Within r²SCAN, L12 TiPd3 (space group Pm-3m) is found to have a L* (CIELAB colour) of 86, a colour parameter a* of -1, a CIELAB b* of 10 and a C*ab of 10.
Within r²SCAN, Ti₄SnC₃ (space group #194) is found to have a B0 of 186 GPa.
Ta₆W₅Ir (space group #71) was studied in r²SCAN, where its interband ε2 at 3 eV equals 18 and its interband ε2 at 5 eV equals 18.
Within r²SCAN, Y₆Ag₂Al (space group #71) is found to have a formation energy per atom of -0.2 eV per atom.
SrLaCu₃ (space group #63) was studied in r²SCAN, where its Vzz(Sr) equals 0.32 ×10²¹ V/m², its EFG asymmetry parameter η at the Sr site equals 1, its absolute value of the nuclear quadrupole coupling constant of strontium equals 2.37 MHz, its highest-frequency Sr NQR line equals 0.361 MHz, its Vzz(La) equals -2.41 ×10²¹ V/m² and its EFG asymmetry parameter η at the La site equals 0.12.
Fr₂Cu₂VTe₄ (space group #21) was studied in r2SCAN+rVV10, where its electron occupation of the 5p subshell per tellurium atom equals 4.8 and its centre of gravity of the occupied Te 5p states with respect to the Fermi energy equals -2.83 eV.
Pd₆Au₃In (space group #11) was studied in HSE, where its theoretical bandgap equals 0.0 eV.
Within r2SCAN shifted to the HSE06 gap, TlSn₂(PO₄)₃ (space group #167) is found to have a RI at 589 nm (polarization ⊥ c) of 1.71 and a refractive index at 589 nm for light polarized along c of 1.73.